* In3Ga2P4Sb (R3m): optB88-vdW ΔH_f -0.19 eV atom⁻¹